compound, symmetry, case, method, maximum atom-resolved spin moment [μ_B]
Sc3VO4Br4, Fmm2, at 3 GPa, r²SCAN+D3(BJ)-ATM, 1.628
VSCl, C2/m, -, r²SCAN+D3(BJ), 1.831
Cs2SrMnI2Br4, I4/mmm, -, r²SCAN+rVV10, 4.581
potassium hexafluororuthenate(V), P312, -, SCAN, 2.187